Au3Ag7 (C2/m), (100) surface, 14.4 Å film by r2SCAN → work function 4.41 eV
HfPd2Cu(110) (P4/mmm, tetragonal), 7.1 Å thin film by r2SCAN+rVV10+SOC (remark: doubtful) → work function 4.46 eV
ScTeSe(010) (Cmcm, orthorhombic), 14.5 Å thin film by r2SCAN+rVV10 → work function 6.38 eV
NiIn6Bi2(10-10) (P-62m, hexagonal), 6.9 Å thin film by PBEsol → work function 4.19 eV
Sb2Te3 (antimony(III) telluride), Cl(Te) (3-fold site) in a sheet, 1/36 substitution by PBEsol (remark: doubtful) → work function 4.23 eV
Pt2Pd3Cu(110) (P4/mmm, tetragonal), 3.9 Å thin film by r2SCAN+SOC → work function 5.26 eV
Cd6SSe5(100) (Cmmm, orthorhombic), 8.4 Å thin film by MS0 (remark: doubtful) → work function 5.16 eV
PtPd8Sn2, (001) film, about 12 Å thick (on the ordered crystal's own axes), with Au for the outermost Pd by HSE12s → work function 4.69 eV
B20 PdAl(110), 6.9 Å thin film by HSE06 → work function 4.62 eV
CoNiAs(110) (F-43m, cubic), 9.5 Å thin film by HSE06 → work function 4.85 eV
CuZn2Al(100) (Pmmn, orthorhombic), 8.6 Å thin film by r2SCAN → work function 4.51 eV
RhPdAs(10-10) (P-62m, hexagonal), 11.1 Å thin film by r2SCAN+D3(BJ) → work function 4.69 eV